Computed values

bare TiN(100), N atom (bonded to 2 C and Si, and to Ti of the surface; one of 2 alike) of intact adsorbed SiH(NMe2)3, coverage 0.86 per nm² | r2SCAN ΔSCF on r2SCAN+rVV10 geometries (remark: its lab check passed, but had no case like this) | initial-state term of ΔEB(N 1s) relative to the substrate line 0.92 eV